[PBEsol] L21 LuAu₂In(1 1 0), film thickness 7.4 Å: WF = 3.94 eV
[r2SCAN] Nb₆O₃Si₂C (C2, No. 5) (remark: doubtful: the cell and its end members may not have kept one structure): energy relative to the composition-weighted average of Nb₂OC and Nb₂OSi in their Imm2 forms = 109.5 meV atom⁻¹
[WC] Sn₃Ge₂Si (P3m1, No. 156), As dopant on a Sn site (next to 3 Ge and 1 Sn), 1 out of 12: near-Fermi-level density of states (DOS, window half-width ≈ 0.4 eV) = 0.133 states/eV per atom
[SevenNet-0 (machine-learned potential)] HfZrN (Cmmm), (100) surface, 11.2 Å film: surface formation energy = 1.63 J/m^2
[PBEsol] Na₂Li₂Ta₃NbO₁₂ (R3, No. 146): cell volume per atom = 11.3 Å³/atom
[r2SCAN] η-Hf₃N₂, neutral missing Hf atom (6-fold site), supercell size: 35 atoms: near-Fermi-level density of states (DOS, window half-width ≈ 0.4 eV) = 0.386 states/eV per atom
[SCAN] ordered Si₀.₅Sn₀.₂₅Ge₀.₂₅ (P2₁/m, No. 11) (remark: doubtful: it includes the strain energy of another functional's geometry): E_form = 0.13 eV per atom
[PBE+D3(BJ)] Rb2CdI4 (I4/mmm): electron effective mass m* = 0.45 m_e
[PBEsol] HfWO5 (Pm): E_form = -2.65 eV per atom
[r2SCAN] ordered Mg₀.₃₇₅Zn₀.₆₂₅O (Cm, No. 8), neutral missing O atom (site 4 of 6), 32-atom supercell, referenced to the pure elements: formation enthalpy = 4.23 eV
[revTPSS] ordered InTe₀.₅S₀.₅(1 0 0) (Pmn2₁, No. 31), film thickness 8.4 Å (remark: doubtful: it includes the strain energy of another functional's geometry): surface formation energy = 0.26 J/m^2
[AM05] Sn₂PbSiGe₄ (Pm, No. 6): near-Fermi-level density of states (DOS, window half-width ≈ 0.4 eV) = 0.122 states/eV per atom